Simulation summary

WC predicts that MgCdZn2Te4 in Cm (+1.5% biaxial strain in the (001) plane, other dimensions held) has a calculated lowest direct bandgap of 1.023 eV.
GW (G₀W₀@PBEsol) gives NbTaK₂O₆ in #225 a calculated lowest direct bandgap of 2.744 eV.
DFT-PBE predicts that SnHfSi₂O₈ in #6 (fixed SnGeSi₂O₈ cell) has a calculated lowest direct bandgap of 2.528 eV.
DFT-PBE predicts that Zn₂SSe in #156 (under biaxial strain of -0.8% in the (0001) plane) has a calculated lowest direct bandgap of 1.492 eV.
LAK predicts that Ba₃O₂Se in #164 has a calculated lowest direct bandgap of 2.291 eV.
DFT-PBE gives Rb₂GeSe₃ in #12 a calculated lowest direct bandgap of 1.588 eV.
HSE06@PBE gives a 2D form of SnSe₂ (in-plane uniaxial ε = -1.2%, ⊥ shortest lattice translation) a calculated lowest direct bandgap of 1.740 eV.
HSE06@PBE gives GaS in P-6m2 a calculated lowest direct bandgap of 2.503 eV. As measured, GaS (phase not stated) has a smallest direct gap of 3.05 eV (single crystal, 77 K).
vdW-DF-C09 predicts that ZnSiO₃ in #72 (under biaxial strain of -0.75% in the (001) plane) has a calculated lowest direct bandgap of 3.553 eV.
DFT-PBEsol predicts that TiRb₄Se₄ in #215 (fixed Cs₄TiSe₄ cell) has a calculated lowest direct bandgap of 2.242 eV.
DFT-HSE06 predicts that CdTe (under biaxial strain of +2% in the (111) plane) has a calculated lowest direct bandgap of 1.237 eV. As measured, unstrained CdTe (F-43m) has a band gap of 1.5 eV (bulk).
DFT-PBEsol predicts that ZrSnSrBaO₆ in #216 has a calculated lowest direct bandgap of 4.216 eV.
GFN1-xTB (tight binding) gives SnMo₃S₈ in #187 (under biaxial strain of +1% in the (0001) plane) a calculated lowest direct bandgap of 1.131 eV.
PBE0@PBE gives a 2D form of GaInSeTe (isotropic in-plane strain of +2.4%) a calculated lowest direct bandgap of 1.884 eV.
HSE06@PBE gives β-Mo₂HfO₈ in #15 (under biaxial strain of +2% in the (001) plane) a calculated lowest direct bandgap of 4.709 eV.
HSE06@PBE gives GeSiO₄ in #5 (under biaxial strain of -1.6% in the (001) plane) a calculated lowest direct bandgap of 6.498 eV.